Computed values

Calculations on hexagonal intermetallic Cu3Sn (P63/mmc) (uniaxial [1-100] strain of +1.5%) with GGA-PBEsol (remark: doubtful) yield a density of states within about 0.2 eV of the Fermi level of 0.284 states/eV per atom. With PBEsol+SOC, we obtain for trigonal intermetallic NbMo2 (P-3m1) (ε_biax = +3.6% in the (0001) plane) a density of states within about 0.2 eV of the Fermi level of 0.586 states/eV per atom and a mean Fermi velocity of 7.053 10⁵ m/s. With LAK, we obtain for Ti2CN (P4/mmm) (at 8 GPa) a density of states within about 0.2 eV of the Fermi level of 0.299 states/eV per atom and a mean Fermi velocity of 6.399 10⁵ m/s. Calculations on LiRuGa2 (Fm-3m) with GGA-PBEsol yield a density of states within about 0.2 eV of the Fermi level of 0.406 states/eV per atom, a mean Fermi velocity of 7.179 10⁵ m/s, a Drude plasma energy (mean over directions) of 6.619 eV and a resistivity times mean free path, ρλ (mean over directions) of 8.638 10⁻¹⁶ Ω m². With vdW-DF-cx, we obtain for orthorhombic ZrVSi2 (zirconium vanadium silicide) (Immm) (cell parameters taken from TiVSi2) a density of states within about 0.2 eV of the Fermi level of 0.609 states/eV per atom and a mean Fermi velocity of 4.726 10⁵ m/s. Calculations on HfZrNbS6 (P3m1) (+2.4% biaxial strain in the (0001) plane) with DFT-LDA yield a density of states within about 0.2 eV of the Fermi level of 0.326 states/eV per atom. With revTPSS, we obtain for rhombohedral BiSnSbSe4 (R3m) (uniaxial [0001] strain of -1%) a density of states within about 0.2 eV of the Fermi level of 0.377 states/eV per atom. Calculations on orthorhombic Mg6GaSb (magnesium gallium antimonide) (Pmm2) (cell parameters taken from Ag6GaSb) with GGA-PBEsol yield a density of states within about 0.2 eV of the Fermi level of 0.368 states/eV per atom.